tetragonal SrPdZnGe₂ (space group I4̄m2)
functional: r²SCAN
number of electrons in occupied 4d states per Pd atom: 9.4
occupied Pd 4d band center relative to the Fermi level: -3.20 eV
number of electrons in occupied 3d states per Zn atom: 10
occupied Zn 3d band center relative to the Fermi level: -7.56 eV
number of electrons in occupied 4s states per Ge atom: 1.6
occupied Ge 4s band center relative to the Fermi level: -8.73 eV

monoclinic Rh₈Pt₃ (space group C2/m)
functional: r²SCAN
density of states at the Fermi energy including spin-orbit interaction: 1.36 per eV per atom
spin-orbit-corrected cohesive energy E_coh: 5.26 eV atom⁻¹